Formula; Space group; Case; Method; Remark; Formation enthalpy [eV]
Tb2Co2I; P63/mmc; neutral I vacancy, 30-atom cell, from the pure elements; PET-OMat-S (machine-learned potential); -; 3.02
CoS2; Pa-3; neutral Co-on-S antisite, 24-atom cell, Co-rich; r²SCAN; -; 1.77
GaIn3Cu4O8; P2/m, #10; neutral O monovacancy (V_O) (site 2 of 4), 32-atom supercell, referenced to the pure elements; SevenNet-l3i5+D3(BJ) (machine-learned potential); -; 4.00
In8PAs3Sb4; Pm; neutral As vacancy (site 3 of 3), 32-atom cell, from the pure elements; r2SCAN+D3(BJ)-ATM; -; 2.61
CuNiBa2; R3m, #160; neutral Ba monovacancy (V_Ba) (site 2 of 2), 28-atom supercell, referenced to the pure elements; r²SCAN; -; 1.80
ZnSnSe2; P63mc, #186; neutral Sn monovacancy (V_Sn), 32-atom supercell, referenced to the pure elements; rVV10; -; 2.02
Zn4Cd3O7; R3m, #160; neutral Cd monovacancy (V_Cd) (site 2 of 3), 42-atom supercell, referenced to the pure elements; AM05; doubtful: it includes the strain energy of another functional's geometry; 4.95
Al2B5N7; Cm, #8; neutral Al monovacancy (V_Al), 70-atom supercell, referenced to the pure elements; MACE-MPA-0 (machine-learned potential); doubtful: it includes the strain energy of another functional's geometry; 4.01